First-principles data

ZrPtGe (F-43m), (110) surface, 10.8 Å film by PBEsol → EA 3.92 eV
Mo1 S2 Te2 W1, two-dimensional crystal, at an in-plane biaxial strain of +2.4% by optB86b-vdW → EA 4.15 eV
Hf2ZrSSe5 (Cm), sheet, 2 layers by r²SCAN+D3(BJ) → EA 5.05 eV
Al2NP (P3m1), (11-20) surface, 3.5 Å film by LDA → EA 3.22 eV
4H-SiC, (10-10) face, 8.0 Å film with H-terminated surfaces by MS2 → EA 2.20 eV
elpasolite K2NaAlF6, (110) face, 11.5 Å thin film by r2SCAN → EA 1.45 eV
tetragonal cadmium zinc telluride Cd2ZnTe3 (I-4m2), (100) face, 9.1 Å thin film by HSE06@PBE → EA 3.61 eV
trigonal Cd3 Se2 Te1 (P3m1), (11-20) face, 6.6 Å thin film by TPSS → EA 3.84 eV